Calculations on BaVN3 [Cmcm] with r2SCAN yield a d_max from Ba to its first coordination shell of 3.101 Å.

Calculations on BCoNi [Fmmm] with HSE06 yield an average volume per atom of 8.8 Å³ per atom.

Calculations on K2FeGeTe4 [I-42m] (-0.5% uniaxial strain along [001]) with r2SCAN yield a unit-cell edge length a of 8.601 Å, a lattice parameter c of 7.086 Å, a density of 4.543 g/cm^3, a nearest-neighbor distance averaged over all atoms of 2.864 Å, a d_min(Ge–first shell) of 2.650 Å and a d_max from Ge to its first coordination shell of 2.650 Å.

Calculations on BaO6S2 [R3] with PBEsol+D3(BJ) yield a reciprocal of the direction-averaged inverse hole effective mass of 1.796 m_0.

Calculations on Cl2Cs2F3Zn [Cmmm] with SevenNet-l3i5 (machine-learned potential) yield a ΘD (elastic) of 178.2 K.

With PBEsol, we obtain for Al2SSe2 [I41md] (using the Ga2SSe2 cell parameters) a calculated smallest valence-to-conduction band gap at the same k-point of 2.501 eV.

With RPA@r²SCAN, we obtain for BGa3N4 [P-43m] a ΔE_mix vs. F-43m GaN and F-43m BN of 213.4 meV atom⁻¹.

With LAK, we obtain for Al5As4Sb [R3m] (on the lattice of Ga5As4Sb) a calculated smallest valence-to-conduction band gap at the same k-point of 1.606 eV.

Calculations on K2PbGeBr6 [R3] (at 1.5 GPa) with PBEsol yield a calculated smallest valence-to-conduction band gap at the same k-point of 1.609 eV.

With r²SCAN+SOC, we obtain for GaGe2SnSr2Zn4 [Amm2] a calculated band gap of 0.00 eV.

With r²SCAN+SOC, we obtain for C4TaTi2W [P3m1] (using the TaWMo2C4 cell parameters) a DOS near EF (about ±0.2 eV) of 0.507 states/eV per atom.

With WC, we obtain for L12 Ni3Pt [Pm-3m] an average volume per atom of 11.7 Å³ per atom.

Calculations on Al3CuPt4 [P4/mmm] with PBEsol yield a lowest optical-branch frequency at the BZ center (negative for an imaginary mode) of 57.81 cm^-1.

Calculations on ordered LuInSe2.5S0.5 [Cm] with r²SCAN+D3(BJ) yield a bulk modulus K of 36 GPa.

With r²SCAN+SOC, we obtain for NaHfS2 [R-3m] a DOS near EF (about ±0.2 eV) of 0.344 states/eV per atom and a mean Fermi velocity ⟨vF⟩ of 5.900 10⁵ m/s.

Experiment gives Cu2In (η, P63/mmc) a formation enthalpy of -24 kJ/mol, or -0.0829 eV/atom. Calculations on Cu2In [Fd-3m] with r²SCAN+SOC yield an enthalpy of formation of -0.03 eV per atom.

With r2SCAN, we obtain for MoNb2Si6 [C222] (remark: without LO-TO splitting) a highest phonon wavenumber at q = 0 (without LO–TO splitting) of 418 cm^-1.

Calculations on Ge2HfO8Pb [Cmm2] with r2SCAN (remark: without LO-TO splitting) yield a highest phonon wavenumber at q = 0 (without LO–TO splitting) of 803 cm^-1.

Calculations on CsErS2 [R-3m] with HSE06 yield a largest on-site spin moment of 2.962 μ_B.

Calculations on Ca2NbO6Sc [R-3] with mBJ (remark: doubtful) yield a me* of 1.13 m_0.

Calculations on BaMgO8S2 [R-3] with HSE06 (remark: doubtful: it includes the strain energy of another functional's geometry) yield an enthalpy of formation of -2.18 eV per atom.

Calculations on AgAuMgZr [F-43m] with r²SCAN+SOC yield a DOS near EF (about ±0.2 eV) of 0.450 states/eV per atom and a mean Fermi velocity ⟨vF⟩ of 4.793 10⁵ m/s.

With r2SCAN, we obtain for CaOSZn [P63mc] (uniaxial [11-20] strain of +0.75%) an average Poisson strain of -0.234 %.

With SevenNet-l3i5 (machine-learned potential), we obtain for O5PbSr4 [I4] an average volume per atom of 17.9 Å³ per atom.